Simulation summary

[r²SCAN + transition-state theory with r²SCAN vibrations] Al6Re (space group Cmcm), 0.2 at.% excess Al (remark: this method missed its lab check on diffusion in compounds; a lower path may exist): activation energy for net-transport (not tracer) diffusion of Al along the a axis at 300 °C = 1.78 eV, log₁₀ of the a-axis Al diffusivity for net mass transport (not the tracer diffusivity) in cm²/s at 100 °C = -26.6, log₁₀ of the a-axis Al diffusivity for net mass transport (not the tracer diffusivity) in cm²/s at 300 °C = -18.2, log₁₀ of the a-axis Al diffusivity for net mass transport (not the tracer diffusivity) in cm²/s at 400 °C = -15.9, a-axis diffusion prefactor D0 for net transport of aluminum, not tracer = 0.003 cm²/s, activation volume for net-transport (non-tracer) diffusion of Al along the a axis = -0.31 atomic volumes